Calculated properties

* H-covered Si(001)-(2×1) with rebonded SB step edges, apart from the reacting sites, reaction Ge2H6(g) → GeH3* + GeH3* (dissociative adsorption) at two neighbouring rebonded atoms at a step's foot (bare Ge and bare Ge), 4.73 nm² cell: r2SCAN+rVV10 Ge-Ge distance at the transition state (a bond that the reaction forms, shorter of two) 2.81 Å, Ge-Ge distance at the transition state (a bond that the reaction forms, longer of two) 3.03 Å, Ge-Ge distance at the transition state (a bond that the reaction breaks) 2.57 Å, lower bound on the transition state's imaginary frequency 102 cm-1